Relaxed structures from a DFT study of O on S's site at the Zn core of the 30° Shockley partial in ZnS (F-43m)

They can include metastable forms and reference structures, such as a clean host or a free molecule. Learned potentials proposed many of the starting structures, and made any amorphous part.

The defect in the perfect supercell (OS287Zn288, charge -2), relaxed in r2SCAN:
576
Lattice="19.8046 -18.672 0 19.8046 18.672 0 0 0 15.2456" pbc="T T T"
S 19.801 -16.343 0
Zn 22 -15.563 0
S 15.404 -13.231 0
S 22.006 -13.228 0
Zn 17.604 -12.452 -0.001
Zn 24.207 -12.446 -0.001
S 11.004 -10.117 0.001
S 17.606 -10.116 0
S 24.211 -10.113 0
Zn 13.204 -9.339 0
Zn 19.807 -9.337 0
S 13.205 -7.003 0
S 19.808 -7.002 0.001
S 26.415 -6.999 -0.001
Zn 8.802 -6.226 0.001
Zn 15.406 -6.224 0
Zn 22.012 -6.223 0.001
S 8.802 -3.891 0.001
S 15.406 -3.889 0.001
S 22.012 -3.889 0.001
Zn 4.393 -3.114 0
Zn 11.002 -3.111 0
Zn 17.608 -3.111 0.001
Zn 24.22 -3.114 0.002
S 4.399 -0.779 0
S 11.003 -0.777 0
S 17.606 -0.776 0.001
S 24.21 -0.779 0.001
Zn 6.599 0.001 0
Zn 13.204 0.004 0.001
Zn 19.809 0 0.001
S 6.602 2.335 0
S 13.203 2.337 0
S 19.806 2.334 0.001
S 26.409 2.33 0.001
S 33.008 2.325 -0.001
Zn 8.802 3.119 0
Zn 15.403 3.121 0
Zn 22.008 3.111 0.002
Zn 28.614 3.1 0.002
S 22.006 5.445 0.001
S 28.609 5.439 0.001
S 8.805 5.452 0
S 15.401 5.453 0
Zn 11.004 6.242 -0.002
Zn 17.603 6.229 0.001
Zn 24.208 6.221 0.002
Zn 30.808 6.218 0.001
S 17.603 8.56 0
S 24.206 8.556 0.001
Zn 19.802 9.338 0.001
Zn 26.407 9.332 0.001
S 19.802 11.67 0
S 26.407 11.668 0.001
Zn 22 12.447 0
Zn 15.386 12.461 0.001
S 21.998 14.781 -0.001
S 31.901 -3.885 1.838
Zn 18.702 -15.563 1.905
S 18.706 -13.227 1.906
S 25.307 -13.226 1.906
Zn 14.304 -12.453 1.905
Zn 20.906 -12.448 1.905
S 14.305 -10.116 1.906
S 20.908 -10.114 1.906
S 27.508 -10.113 1.906
Zn 9.903 -9.34 1.906
Zn 16.506 -9.338 1.905
Zn 23.111 -9.334 1.905
Zn 29.709 -9.325 1.905
S 9.903 -7.004 1.906
S 16.506 -7.002 1.906
S 23.112 -7 1.906
S 29.71 -6.998 1.903
Zn 12.104 -6.225 1.906
Zn 18.709 -6.223 1.906
Zn 25.317 -6.22 1.903
Zn 31.915 -6.21 1.895
S 5.498 -3.892 1.906
S 12.104 -3.89 1.906
S 18.709 -3.889 1.907
S 25.335 -3.888 1.898
Zn 7.699 -3.113 1.906
Zn 14.305 -3.111 1.907
Zn 20.914 -3.113 1.907
Zn 27.557 -3.123 1.872
Zn 34.098 -3.123 1.895
S 1.094 -0.78 1.904
S 7.701 -0.779 1.906
S 14.304 -0.776 1.906
S 20.909 -0.778 1.907
S 27.519 -0.786 1.899
S 34.106 -0.782 1.903
Zn 3.294 -0.003 1.905
Zn 9.901 0.002 1.906
Zn 16.506 0.004 1.907
Zn 23.113 -0.003 1.907
Zn 29.734 -0.044 1.873
Zn 36.3 -0.006 1.905
S 3.3 2.332 1.905
S 9.903 2.336 1.905
S 16.503 2.337 1.906
S 23.108 2.333 1.908
S 29.715 2.307 1.898
S 36.309 2.332 1.906
Zn 5.5 3.112 1.905
Zn 12.102 3.12 1.905
Zn 18.705 3.114 1.907
Zn 25.312 3.106 1.907
Zn 31.907 3.101 1.903
S 18.704 5.447 1.907
S 25.308 5.443 1.907
S 31.909 5.44 1.906
S 12.102 5.453 1.904
Zn 7.703 6.228 1.905
Zn 14.299 6.246 1.901
Zn 20.905 6.224 1.907
Zn 27.51 6.216 1.907
S 14.293 8.579 1.892
S 20.904 8.558 1.907
S 27.508 8.553 1.907
Zn 16.496 9.344 1.903
Zn 23.104 9.335 1.907
S 16.497 11.675 1.902
S 23.104 11.669 1.906
Zn 25.304 12.446 1.906
Zn 18.695 12.452 1.903
S 18.681 14.785 1.892
Zn 20.884 15.556 1.901
S 19.805 -16.339 3.812
Zn 22.004 -15.561 3.811
S 15.405 -13.227 3.812
S 22.006 -13.226 3.812
Zn 17.605 -12.449 3.811
Zn 24.207 -12.447 3.811
S 11.004 -10.118 3.812
S 17.607 -10.114 3.812
S 24.207 -10.114 3.812
Zn 13.204 -9.339 3.811
Zn 19.808 -9.335 3.811
Zn 26.41 -9.334 3.811
S 13.205 -7.003 3.812
S 19.809 -7.001 3.812
S 26.41 -7.002 3.812
Zn 8.801 -6.226 3.812
Zn 15.406 -6.224 3.812
Zn 22.013 -6.223 3.811
Zn 28.615 -6.224 3.808
S 8.801 -3.891 3.812
S 15.407 -3.889 3.812
S 22.019 -3.889 3.81
S 28.618 -3.892 3.806
S 35.201 -3.888 3.809
Zn 4.392 -3.114 3.811
Zn 11.002 -3.112 3.812
Zn 17.609 -3.11 3.813
Zn 24.229 -3.116 3.804
Zn 30.825 -3.124 3.775
S 4.398 -0.78 3.811
S 11.002 -0.778 3.812
S 17.606 -0.776 3.813
S 24.215 -0.781 3.811
S 30.814 -0.787 3.806
S 37.407 -0.778 3.811
Zn 6.598 -0.001 3.811
Zn 13.203 0.004 3.812
Zn 19.81 0 3.813
Zn 26.423 -0.011 3.807
Zn 33.011 -0.007 3.808
S 6.601 2.333 3.811
S 13.202 2.337 3.811
S 19.806 2.335 3.813
S 26.412 2.326 3.811
S 33.01 2.332 3.812
Zn 8.802 3.114 3.811
Zn 15.402 3.121 3.811
Zn 22.009 3.11 3.814
Zn 28.619 3.092 3.805
Zn 35.208 3.108 3.811
S 8.802 5.446 3.812
S 22.006 5.445 3.813
S 28.611 5.433 3.811
S 15.399 5.455 3.808
Zn 11.003 6.229 3.811
Zn 17.601 6.229 3.811
Zn 24.208 6.22 3.813
Zn 30.809 6.217 3.811
S 11.002 8.56 3.811
S 17.6 8.562 3.81
S 24.206 8.556 3.813
Zn 13.202 9.346 3.808
Zn 19.8 9.339 3.811
Zn 26.407 9.331 3.813
S 13.198 11.677 3.809
S 19.8 11.672 3.81
S 26.406 11.667 3.812
Zn 21.999 12.448 3.811
Zn 15.398 12.452 3.81
S 21.996 14.783 3.808
Zn 17.595 15.558 3.808
Zn 19.8 18.67 3.811
Zn 18.704 -15.562 5.718
S 18.706 -13.226 5.718
S 25.307 -13.227 5.718
Zn 14.304 -12.451 5.718
Zn 20.906 -12.448 5.718
S 14.305 -10.114 5.718
S 20.907 -10.114 5.718
S 27.507 -10.114 5.718
Zn 16.506 -9.336 5.717
Zn 23.109 -9.335 5.718
S 9.903 -7.005 5.718
S 16.507 -7.001 5.718
S 23.11 -7.002 5.718
S 29.707 -7.002 5.718
Zn 12.104 -6.225 5.718
Zn 18.71 -6.222 5.718
Zn 25.314 -6.223 5.718
Zn 31.908 -6.215 5.718
S 5.496 -3.891 5.718
S 12.104 -3.89 5.718
S 18.712 -3.888 5.718
S 25.318 -3.891 5.718
S 31.901 -3.885 5.718
Zn 7.697 -3.114 5.718
Zn 14.305 -3.11 5.718
Zn 20.919 -3.113 5.718
Zn 27.526 -3.119 5.719
Zn 34.1 -3.115 5.718
S 1.098 -0.779 5.718
S 7.7 -0.779 5.718
S 14.304 -0.776 5.718
S 20.911 -0.778 5.718
S 27.515 -0.784 5.719
S 34.108 -0.778 5.718
Zn 3.297 -0.002 5.718
Zn 9.901 0.001 5.718
Zn 16.505 0.005 5.718
Zn 23.117 -0.005 5.718
Zn 29.721 -0.016 5.719
Zn 36.306 -0.003 5.718
S 3.301 2.333 5.718
S 9.902 2.334 5.718
S 16.502 2.339 5.718
S 23.11 2.331 5.718
S 29.712 2.323 5.718
S 36.31 2.334 5.718
Zn 5.501 3.112 5.718
Zn 12.102 3.116 5.718
Zn 18.704 3.115 5.718
Zn 25.315 3.103 5.718
Zn 31.91 3.105 5.718
S 12.102 5.448 5.718
S 18.702 5.449 5.718
S 25.309 5.44 5.718
S 31.909 5.443 5.718
Zn 7.703 6.226 5.718
Zn 14.302 6.232 5.718
Zn 20.903 6.225 5.718
Zn 27.513 6.212 5.718
S 14.299 8.563 5.718
S 20.902 8.559 5.718
S 27.509 8.55 5.718
Zn 9.904 9.34 5.718
Zn 16.499 9.341 5.718
Zn 23.103 9.335 5.718
Zn 29.708 9.331 5.718
S 16.5 11.673 5.718
S 23.102 11.67 5.718
Zn 25.303 12.446 5.718
Zn 18.698 12.45 5.718
S 18.698 14.784 5.718
Zn 20.897 15.558 5.718
S 19.805 -16.339 7.624
Zn 22.004 -15.561 7.624
S 15.405 -13.227 7.624
S 22.006 -13.226 7.623
Zn 17.605 -12.449 7.624
Zn 24.207 -12.447 7.624
S 11.004 -10.118 7.623
S 17.607 -10.114 7.623
S 24.207 -10.114 7.624
Zn 13.204 -9.339 7.624
Zn 19.808 -9.335 7.624
Zn 26.41 -9.334 7.625
S 13.205 -7.003 7.623
S 19.809 -7.001 7.624
S 26.41 -7.002 7.624
Zn 8.801 -6.226 7.623
Zn 15.406 -6.224 7.623
Zn 22.013 -6.222 7.625
Zn 28.615 -6.224 7.629
S 8.801 -3.891 7.623
S 15.407 -3.889 7.623
S 22.018 -3.889 7.625
S 28.618 -3.893 7.631
S 35.201 -3.888 7.627
Zn 4.392 -3.114 7.625
Zn 11.002 -3.112 7.623
Zn 17.609 -3.11 7.622
Zn 24.228 -3.116 7.632
S 4.398 -0.779 7.624
S 11.002 -0.778 7.624
S 17.606 -0.776 7.623
S 24.215 -0.781 7.626
S 30.814 -0.787 7.632
S 37.407 -0.778 7.624
Zn 6.598 -0.001 7.624
Zn 13.203 0.004 7.624
Zn 19.809 0 7.623
Zn 26.423 -0.011 7.631
Zn 33.011 -0.007 7.629
S 6.601 2.333 7.624
S 13.202 2.337 7.625
S 19.806 2.335 7.623
S 26.412 2.326 7.626
S 33.01 2.332 7.624
Zn 8.802 3.114 7.624
Zn 15.402 3.121 7.625
Zn 22.009 3.11 7.623
Zn 28.619 3.092 7.632
Zn 35.208 3.108 7.625
S 8.802 5.446 7.624
S 22.006 5.445 7.623
S 28.611 5.433 7.626
S 15.399 5.455 7.628
Zn 11.003 6.229 7.625
Zn 17.601 6.229 7.625
Zn 24.208 6.22 7.623
Zn 30.809 6.217 7.625
S 11.002 8.56 7.625
S 17.6 8.562 7.626
S 24.206 8.556 7.623
Zn 13.202 9.345 7.628
Zn 19.8 9.339 7.625
Zn 26.407 9.331 7.622
S 13.199 11.676 7.627
S 19.8 11.672 7.626
S 26.406 11.667 7.623
Zn 21.999 12.448 7.624
Zn 15.398 12.452 7.626
S 21.996 14.783 7.628
Zn 17.595 15.558 7.628
Zn 19.8 18.67 7.625
Zn 30.825 -3.124 7.664
Zn 18.702 -15.563 9.53
S 18.706 -13.227 9.529
S 25.307 -13.226 9.529
Zn 14.304 -12.453 9.53
Zn 20.906 -12.448 9.53
S 14.305 -10.116 9.529
S 20.908 -10.114 9.529
S 27.508 -10.113 9.53
Zn 9.903 -9.34 9.529
Zn 16.506 -9.338 9.529
Zn 23.11 -9.334 9.53
Zn 29.709 -9.325 9.531
S 9.903 -7.004 9.529
S 16.506 -7.002 9.529
S 23.112 -7 9.53
S 29.71 -6.998 9.533
Zn 12.104 -6.225 9.529
Zn 18.708 -6.223 9.529
Zn 25.317 -6.22 9.533
Zn 31.915 -6.211 9.54
S 5.498 -3.891 9.529
S 12.104 -3.89 9.529
S 18.709 -3.889 9.529
S 25.334 -3.888 9.538
Zn 7.699 -3.113 9.529
Zn 14.305 -3.111 9.529
Zn 20.914 -3.112 9.529
Zn 34.098 -3.124 9.54
S 1.094 -0.78 9.532
S 7.701 -0.779 9.529
S 14.304 -0.776 9.529
S 20.908 -0.778 9.529
S 27.518 -0.786 9.538
S 34.106 -0.782 9.533
Zn 3.294 -0.003 9.53
Zn 9.901 0.002 9.529
Zn 16.506 0.004 9.529
Zn 23.113 -0.003 9.529
Zn 36.3 -0.006 9.531
S 3.3 2.332 9.53
S 9.903 2.336 9.53
S 16.503 2.337 9.53
S 23.108 2.333 9.529
S 29.715 2.307 9.539
S 36.309 2.332 9.529
Zn 5.5 3.112 9.53
Zn 12.102 3.12 9.53
Zn 18.705 3.114 9.529
Zn 25.311 3.106 9.529
Zn 31.907 3.101 9.533
S 18.704 5.447 9.529
S 25.308 5.443 9.529
S 31.909 5.44 9.53
S 12.102 5.452 9.532
Zn 7.703 6.228 9.53
Zn 14.299 6.246 9.535
Zn 20.905 6.224 9.529
Zn 27.51 6.216 9.529
S 14.293 8.579 9.545
S 20.904 8.558 9.529
S 27.508 8.553 9.528
Zn 16.496 9.344 9.533
Zn 23.104 9.335 9.529
S 16.497 11.675 9.534
S 23.104 11.669 9.529
Zn 25.304 12.446 9.529
Zn 18.694 12.453 9.532
S 18.681 14.785 9.545
Zn 20.883 15.556 9.535
S 31.902 -3.886 9.598
Zn 27.556 -3.123 9.564
Zn 29.734 -0.044 9.565
S 19.801 -16.343 11.436
Zn 22 -15.563 11.436
S 15.405 -13.231 11.435
S 22.006 -13.228 11.435
Zn 17.604 -12.452 11.436
Zn 24.207 -12.446 11.436
S 11.004 -10.117 11.435
S 17.606 -10.116 11.435
S 24.21 -10.113 11.435
Zn 13.204 -9.339 11.435
Zn 19.807 -9.337 11.435
Zn 26.414 -9.33 11.438
S 13.205 -7.003 11.435
S 19.808 -7.002 11.435
S 26.414 -6.999 11.437
Zn 8.802 -6.226 11.434
Zn 15.406 -6.224 11.435
Zn 22.011 -6.223 11.435
Zn 28.617 -6.213 11.448
S 8.802 -3.891 11.435
S 15.406 -3.889 11.435
S 22.013 -3.889 11.435
Zn 4.393 -3.114 11.435
Zn 11.002 -3.111 11.435
Zn 17.608 -3.111 11.434
Zn 24.22 -3.114 11.435
S 4.399 -0.779 11.435
S 11.003 -0.777 11.435
S 17.605 -0.776 11.435
S 24.21 -0.779 11.436
S 37.395 -0.785 11.438
Zn 6.599 0.001 11.435
Zn 13.204 0.004 11.435
Zn 19.808 0 11.435
Zn 26.417 -0.007 11.44
Zn 33.001 -0.014 11.448
Zn 39.593 -0.008 11.437
S 6.602 2.335 11.435
S 13.203 2.337 11.435
S 19.805 2.334 11.435
S 26.408 2.331 11.436
S 33.008 2.325 11.437
Zn 8.802 3.119 11.435
Zn 15.403 3.121 11.435
Zn 22.008 3.111 11.435
Zn 28.614 3.1 11.435
Zn 35.206 3.102 11.438
S 22.006 5.445 11.435
S 28.609 5.439 11.435
S 8.805 5.452 11.436
S 15.401 5.453 11.437
Zn 11.004 6.242 11.437
Zn 17.603 6.229 11.435
Zn 24.208 6.221 11.435
Zn 30.809 6.218 11.435
S 11.004 8.573 11.438
S 17.603 8.561 11.436
S 24.206 8.556 11.435
Zn 19.802 9.338 11.435
Zn 26.407 9.332 11.434
S 19.802 11.67 11.436
S 26.407 11.668 11.434
Zn 22 12.447 11.435
Zn 15.386 12.46 11.435
S 21.998 14.781 11.437
S 28.676 -3.888 11.469
S 35.143 -3.886 11.476
S 30.828 -0.845 11.469
Zn 13.192 9.395 11.453
S 13.178 11.73 11.476
Zn 17.545 15.551 11.453
Zn 30.954 -3.216 11.681
Zn 18.689 -15.574 13.341
S 18.702 -13.235 13.341
S 25.312 -13.221 13.341
Zn 14.304 -12.453 13.34
Zn 20.902 -12.452 13.34
S 14.305 -10.116 13.34
S 20.907 -10.117 13.34
S 27.526 -10.095 13.341
Zn 9.903 -9.34 13.34
Zn 16.506 -9.338 13.34
Zn 23.109 -9.336 13.341
Zn 29.729 -9.278 13.341
S 9.903 -7.004 13.34
S 16.506 -7.002 13.34
S 23.109 -7.002 13.341
S 29.756 -6.943 13.341
Zn 12.104 -6.225 13.34
Zn 18.708 -6.224 13.34
Zn 25.314 -6.222 13.341
Zn 31.907 -5.919 13.34
S 5.499 -3.891 13.341
S 12.104 -3.89 13.34
S 18.708 -3.889 13.341
S 25.316 -3.89 13.341
O 31.908 -3.89 13.342
Zn 33.821 -3.213 13.341
Zn 7.699 -3.112 13.34
Zn 14.305 -3.111 13.34
Zn 20.913 -3.112 13.341
Zn 27.527 -3.124 13.341
S 1.095 -0.78 13.341
S 7.701 -0.778 13.34
S 14.304 -0.776 13.341
S 20.907 -0.778 13.341
S 27.513 -0.783 13.342
S 34.069 -0.843 13.341
Zn 3.294 -0.001 13.34
Zn 9.902 0.003 13.34
Zn 16.506 0.003 13.341
Zn 23.112 -0.002 13.341
Zn 29.725 -0.015 13.341
Zn 36.262 -0.041 13.341
S 3.301 2.334 13.341
S 9.903 2.336 13.341
S 16.504 2.337 13.341
S 23.107 2.333 13.341
S 29.71 2.324 13.341
S 36.297 2.309 13.341
Zn 5.501 3.117 13.34
Zn 12.103 3.121 13.341
Zn 18.706 3.114 13.341
Zn 25.311 3.107 13.341
Zn 31.909 3.103 13.341
S 18.704 5.447 13.341
S 25.307 5.444 13.341
S 31.909 5.442 13.341
S 12.103 5.453 13.341
Zn 7.709 6.243 13.341
Zn 14.3 6.243 13.341
Zn 20.905 6.224 13.341
Zn 27.51 6.217 13.341
S 14.299 8.575 13.341
S 20.905 8.558 13.341
S 27.508 8.554 13.341
Zn 16.5 9.347 13.341
Zn 23.105 9.335 13.341
S 16.498 11.675 13.341
S 23.105 11.669 13.341
Zn 18.693 12.448 13.341
Zn 25.304 12.446 13.34
S 18.688 14.78 13.341
Zn 20.887 15.557 13.341
Zn 30.953 -3.215 15.002
Zn 26.414 -9.33 15.243
Zn 28.617 -6.212 15.234
S 28.677 -3.887 15.214
S 35.143 -3.886 15.206
S 30.828 -0.844 15.215
S 37.395 -0.785 15.244
Zn 26.417 -0.007 15.243
Zn 33.001 -0.013 15.234
Zn 39.593 -0.008 15.244
Zn 35.206 3.102 15.243
S 11.004 8.574 15.244
Zn 13.192 9.395 15.229
S 13.177 11.731 15.205
Zn 17.546 15.551 15.229
